Calculated properties

alpha-quartz silica, (C_Si + Oᵢ) complex, charge state 0 / DFT-r2SCAN (remark: such values missed their lab check) / initial-state O 1s binding-energy shift from the perfect crystal (one atom 0.7 Å from the defect's centre) 2.10 eV / initial-state O 1s binding-energy shift from the perfect crystal (one atom 1.7 Å from the defect's centre, the lower in value of 2 sorts there) 0.57 eV / initial-state O 1s binding-energy shift from the perfect crystal (one atom 1.7 Å from the defect's centre, the higher in value of 2 sorts there) 0.77 eV / initial-state O 1s binding-energy shift from the perfect crystal (one atom 1.8 Å from the defect's centre, the lower in value of 2 sorts there) 0.56 eV / initial-state O 1s binding-energy shift from the perfect crystal (one atom 1.8 Å from the defect's centre, the higher in value of 2 sorts there) 1.32 eV / initial-state O 1s binding-energy shift from the perfect crystal (one atom 3.0 Å from the defect's centre) 0.06 eV
monoclinic hafnia, (S_O + Hᵢ) complex, defect charge +1, O site with CN = 3, host d(O–Hf) = 2.04–2.14 Å / DFT-r2SCAN (remark: such values missed their lab check) / initial-state O 1s binding-energy shift from the perfect crystal (one atom 3.8 Å from the defect's centre, the lower in value of 2 sorts there) 0.20 eV / initial-state O 1s binding-energy shift from the perfect crystal (one atom 3.8 Å from the defect's centre, the higher in value of 2 sorts there) 0.45 eV / initial-state O 1s binding-energy shift from the perfect crystal (one atom 4.0 Å from the defect's centre) 0.17 eV / initial-state O 1s binding-energy shift from the perfect crystal (one atom 4.1 Å from the defect's centre) -0.03 eV / initial-state O 1s binding-energy shift from the perfect crystal (one atom 4.4 Å from the defect's centre) 0.34 eV / initial-state O 1s binding-energy shift from the perfect crystal (one atom 6.1 Å from the defect's centre) 0.39 eV
monoclinic zirconium dioxide (space group P2₁/c, #14), (C_O + Ge_Zr) complex, defect charge +2, O site with CN = 3, host d(O–Zr) = 2.05–2.16 Å / DFT-r2SCAN (remark: such values missed their lab check) / initial-state O 1s binding-energy shift from the perfect crystal (one atom 4.2 Å from the defect's centre) 0.50 eV / initial-state O 1s binding-energy shift from the perfect crystal (one atom 5.3 Å from the defect's centre) 0.52 eV
monoclinic HZO (space group Pc, #7), (Al_Hf + C_O) complex, polar orthorhombic phase, alternating Hf/Zr (001) layers, charge state +3, O site coordinated by 2 Hf (2.04–2.13 Å) and 1 Zr (2.17 Å) / DFT-r2SCAN (remark: such values missed their lab check) / initial-state O 1s binding-energy shift from the perfect crystal (one atom 3.0 Å from the defect's centre) 0.55 eV / initial-state O 1s binding-energy shift from the perfect crystal (one atom 3.4 Å from the defect's centre) 0.48 eV / initial-state O 1s binding-energy shift from the perfect crystal (mean over 2 atoms 3.7 Å from the defect's centre) 0.54 eV / initial-state O 1s binding-energy shift from the perfect crystal (one atom 3.8 Å from the defect's centre) 0.76 eV / initial-state O 1s binding-energy shift from the perfect crystal (one atom 3.9 Å from the defect's centre) 0.39 eV / initial-state O 1s binding-energy shift from the perfect crystal (one atom 5.2 Å from the defect's centre) 0.59 eV
monoclinic IGZO (space group P2/m, #10), W_In center, Ga/Zn row ordering, q = +3, In site with 6 In–O bonds of 2.15–2.21 Å / DFT-r2SCAN (remark: such values missed their lab check) / initial-state O 1s binding-energy shift from the perfect crystal (mean over 2 atoms 3.4 Å from the defect's centre) 0.85 eV